DFT results

Compound; Symmetry; Case; Functional; Remark; Result
Mg2Cd3Te5; C2; (100) surface, 10.2 Å film; r²SCAN; -; E_vac − E_CBM 3.92 eV
NiCo6Ti5; C2/m; -; PBEsol+DMFT; -; "maximum dynamically screened moment of a d shell in the paramagnetic state 0.202 μB; largest instantaneous d-shell magnetic moment 1.615 μB"
Zr4PN2; Cmcm; neutral He interstitial, 28-atom cell, from the pure elements; PET-OMat-S (machine-learned potential); -; formation energy E_f 1.63 eV
Co4MnY; F-43m; V(Co)^×, calculated in a cell of 24 atoms; GGA-PBEsol; -; "DOS within ~0.4 eV of E_F 1.064 states/eV per atom; spin polarisation of the electronic states near the Fermi level -55.45 %; highest spin moment of any atom 3.685 μB"
In3Hg2Li3Se6S2; P1; -; GGA-PBEsol; -; formation energy -0.70 eV/atom
(100)-oriented SnFe2U2 surface; P4/mbm; film thickness 7.2 Å; DFT-LDA; -; "DOS within ~0.2 eV of E_F 1.924 states/eV per atom; spin polarisation of the electronic states near the Fermi level 15.80 %"
Mg5Sb; Cmmm; Sn substituting for Mg (site 2 of 3), 1 in 30; r²SCAN+rVV10; -; DOS within ~0.4 eV of E_F 0.384 states/eV per atom
SnRhS; P-1; Se(S), site fraction 1/12; HSE12s; -; "theoretical width of the largest electronic gap close to E_F 0.393 eV; theoretical HOMO-LUMO gap 0.393 eV"
(11-20)-oriented NaF3 surface; R-3m; film thickness 5.6 Å; vdW-DF2; -; E_vac − E_VBM 8.17 eV
(11-20)-oriented Pd3Co5 surface; R3m; film thickness 5.2 Å; GGA-PBEsol; -; work function 4.63 eV
Zn3CoF8; C2/m; -; r²SCAN; -; total magnetic moment per atom 0.25 Bohr magnetons per atom
(0001)-oriented Cu2Ni surface; P-3m1; film thickness 6.1 Å; GGA-PBEsol; -; specific surface energy 1.75 J/m²
(11-20)-oriented PdIr2Cr surface; R-3m; film thickness 13.4 Å; HSE; -; DOS within ~0.2 eV of E_F 0.684 states/eV per atom
(100)-oriented IrNb8 surface; I4/mmm; film thickness 19.4 Å; r²SCAN+SOC; -; DOS within ~0.2 eV of E_F 0.909 states/eV per atom
Y5Ni2Te; Fmmm; Se substituting for Te, 1 in 4; SOGGA; -; energy of substitution -0.30 eV
Cu4Ni2Ca; I4/mmm; -; DFT-LDA; doubtful: it includes the strain energy of another functional's geometry; formation energy -0.06 eV/atom
Ni2CoSi3; P21/m; -; r²SCAN; -; DOS within ~0.4 eV of E_F 0.244 states/eV per atom
MnCr5Si2; P-4m2; -; HISS; -; DOS within ~0.4 eV of E_F 0.430 states/eV per atom
MgCdS2; P-4m2; -; HSE; -; theoretical band gap E_g 3.14 eV
(101)-oriented AlCoTa4 surface; P4/mcc; film thickness 7.8 Å; r²SCAN; -; theoretical band gap E_g 0.00 eV
Ni2HfAs2; P-3m1; -; r²SCAN; -; DOS within ~0.2 eV of E_F 0.551 states/eV per atom
(11-20)-oriented TlPbCsBr6 surface; P312; film thickness 7.5 Å; r²SCAN+rVV10; -; E_vac − E_VBM 6.95 eV
CuBiBaS3; Cmcm; -; PET-OMat-S (machine-learned potential); -; formation energy -0.92 eV/atom
Ti5Pt3Ni2Ge5; C2; neutral Ti vacancy (site 2 of 3), 30-atom cell; GGA-PBEsol; -; "theoretical width of the largest electronic gap close to E_F 0.258 eV; theoretical HOMO-LUMO gap 0.000 eV"